Computed values

When a surface O atom (bonded to Si, and to Hf of the adsorbate; 0.5 Å below the adsorbate-free surface's top heavy atom) beside reacted HfCl4 (split into Cl3Hf (on O) and Cl (on Si)) on amorphous SiO2 with 4.1 Si-CH3 per nm² (coverage 0.69 per nm²) is calculated with HSE06 ΔSCF on r2SCAN+rVV10 geometries (remark: its lab check passed, but had no case like this; one small patch, and a learned potential made the glass; other products may be lower), the oxygen 1s ionisation energy referred to the adsorbate-free surface's vacuum level after calibration against a single measured line is 536.68 eV and the O 1s binding energy shift relative to the substrate peak is -0.59 eV. We ran HISS on Se on N's site in beta-Si3N4 (P63/m) (on the N site with 3 Si neighbours at a mean 1.73 Å, net spin 1 μB at charge 0 and 0 μB at charge -1) (remark: one charge is never the lowest (negative U); such values missed their lab check) and found that its reorganisation energy λ for q = 0, starting at the q = -1 equilibrium geometry is 1.36 eV, its Huang–Rhys factor on the q = 0 potential energy surface, starting from the q = -1 structure is 29, its effective phonon energy ħΩ in charge state 0, along the 0/-1 configuration coordinate is 42 meV, its reorganisation energy λ for q = -1, starting at the q = 0 equilibrium geometry is 1.47 eV, its Huang–Rhys factor on the q = -1 potential energy surface, starting from the q = 0 structure is 28 and its effective phonon energy ħΩ in charge state -1, along the 0/-1 configuration coordinate is 47 meV. When an O atom (bonded to 2 Ga at 1.78 to 1.93 Å and 1 Al at 1.92 Å; 2.7 Å from the defect's centre; 0.7 Å into the amorphous InGaZnO4 from the interface) at an O vacancy with added F (charge +1; 2.3 Å into the amorphous InGaZnO4 from the interface) in a stack of bilayer of a-Al2O3 on top of a-InGaZnO4 is calculated with r2SCAN ΔSCF on HSE06 geometries (remark: atoms' shifts narrowly missed their lab check; one small model of the interface), the core-level shift (CLS) of O 1s from its mean binding energy inside the pristine (defect-free) amorphous InGaZnO4 is 0.63 eV. We ran r2SCAN+rVV10 on initially bare Ge(100), with buckled dimers (p(2×2)), after adsorbing 3.1 H per nm² (1.28 nm² cell) (remark: this method missed its lab check on level shifts) and found that its Ev of the slab relative to E_vac is -4.97 eV and its conduction band minimum of the slab relative to vacuum is -4.40 eV. We ran DFT-r2SCAN on an O atom (bonded to 3 Zn; to 4 Zn without the defect; 3.41 Å from the defect) at an O vacancy (charge +2; the missing O was bonded to 1 Ga and 3 Zn; nearest metals Ga at 2.1 Å, Zn at 2.2 Å, Zn at 2.4 Å, Zn at 3.1 Å and Zn at 3.1 Å) in amorphous gallium-zinc oxide (1:2 Ga:Zn) (remark: such values missed their lab check; a learned potential made the glass; the sign means little, as η is near 1) and found that its ¹⁷O NMR quadrupolar coupling parameter C_Q is -3.73 MHz and its quadrupolar asymmetry parameter ηQ is 0.96. When diffusion of Ir-site Mn via Ir vacancies in fcc iridium (path: the lowest for long-range travel) is calculated with DFT-r2SCAN (remark: a rival form or path lies close; the same calculation in PBEsol missed its lab check), the lowest eigenvalue of the saddle-point elastic dipole tensor relative to the orientation-averaged ground state (positive for lattice expansion) is -3.0 eV, the middle principal value of the elastic dipole difference between the transition state and the orientational average of the ground state, positive for expansion is 3.8 eV and the largest eigenvalue of ΔPij = Pij(saddle) − ⟨Pij(ground state)⟩ averaged over orientations (positive for lattice expansion) is 15.8 eV. When an O atom (bonded to 2 Si of the surface) of reacted N2O (split into N2 (with no bond to the surface) and O (on Si)) on (2×1)-reconstructed Si(100) surface with each dimer atom capped by one F (at a coverage of 0.85/nm²) is calculated with r2SCAN+rVV10 (remark: other products may be lower), the O–Si bond length to the surface is 1.64 Å and the height above the topmost non-hydrogen atom of the adsorbate-free surface is -0.9 Å. When an O atom (of a hydroxyl; neighbours In at 2.28 Å (which has 6 O), In at 2.30 Å (6 O), In at 2.31 Å (6 O); H at 0.977 Å; 0.98 Å from the defect) at interstitial H (charge +1; as a hydroxyl; nearest metals In at 2.6 Å, Zn at 2.7 Å, In at 2.7 Å, Ga at 2.7 Å and In at 2.8 Å) in In-Ga-Zn oxide (amorphous, 3:1:1 metal atomic ratio) is calculated with DFT-r2SCAN (remark: not checked against measurements; a learned potential made the glass; without the cell's charged background, about 0.2 eV higher per unit of positive charge; with the core hole its sign may differ), the O 1s binding energy shift in the initial-state approximation, relative to the O mean in the pristine film is 1.38 eV and the initial-state oxygen 1s core-electron binding energy minus that of the same atom without the defect is 1.28 eV. When the reaction CH2CCHCH* → CHCHCCH* + H* on Ru(10-15) is calculated with rev-vdW-DF2 (remark: this method missed its lab check), the forward barrier Ea,fwd, referenced to the adsorbed reactant is 0.52 eV. When diffusion of the Si vacancy in bulk CoSi2 is calculated with DFT-PBEsol (remark: the same calculation in r2SCAN missed its lab check), the migration energy is 1.73 eV. We ran ωB97M-V//ωB97X-D3(BJ) on the gas-phase dissociation MoCl5(NMe3)⁺ (in loosely held pieces) → MoCl5 + NMe3⁺ (remark: not checked against measurements) and found that its ΔE of dissociation at 0 K is 0.44 eV. When gaseous TiF4(thf)⁻ (doublet, anion of: tetrafluoro(tetrahydrofuran)titanium) is calculated with ωB97X-D3(BJ), the Ti Hirshfeld charge is 0.41 e, the lowest Hirshfeld (stockholder) charge at any one fluorine centre is -0.38 e, the highest Hirshfeld charge on any F atom is -0.34 e, the Hirshfeld charge on the tetrahydrofuran ligand is 0.00 e, the Hirshfeld spin density on Ti is 0.90 and the lowest Hirshfeld atomic spin density among the F atoms is 0.01. We ran RPBE//r2SCAN+rVV10 on the etch step NF3(g) → F (on 1 Re) + NF2 (on 1 Re) (NF3 breaking its N-F bond) on bare Re(0001) (1.05 nm² cell) (remark: not checked against measurements) and found that its activation energy from the adsorbed state is 0.01 eV, its transition-state energy relative to the separated reactants is 0.26 eV, its backward reaction barrier is 2.48 eV and its effective barrier, defined as the largest rise from any state to a later state is 0.26 eV. When the SiF/ZrSi2(021) adlayer (Si-terminated substrate, axes c < a < b) (0.92 nm² of surface per periodic cell) is calculated with RPBE//rev-vdW-DF2 (remark: not checked against measurements; lies above a mixture of thinner and denser layers in rev-vdW-DF2), the mean formation energy per adsorbate at 13.1 per nm², referenced to HF(g), SiH4(g) and H2(g) is -0.54 eV. We ran scalar-relativistic ωB97M-V on an isolated pair of neutral Mn and Cd atoms (lowest electronic state found, head-on collision, by centre-of-mass energy) (remark: not checked against measurements) and found that its turning-point distance for a collision energy of 1 eV is 2.385 Å, its turning-point distance for a collision energy of 3 eV is 2.062 Å, its turning-point distance for a collision energy of 10 eV is 1.706 Å, its turning-point distance for a collision energy of 30 eV is 1.405 Å, its turning-point distance for a collision energy of 100 eV is 1.089 Å and its turning-point distance for a collision energy of 300 eV is 0.831 Å. When a surface Al atom (bonded to 3 O, and to N of the adsorbate; 0.3 Å above the adsorbate-free surface's top heavy atom; one of 2 alike) beside reacted ZrCp(NMe2)3 (split into C6H18N3Zr (on Al and O) and C5H5 (on Al)) on clean α-Al2O3(0001) (at a coverage of 0.73/nm²) is calculated with PBEsol ΔSCF on r2SCAN+rVV10 geometries (remark: its lab check passed, but had no case like this; other products may be lower), the Al 2p3/2 binding energy shift relative to the substrate peak is -0.41 eV.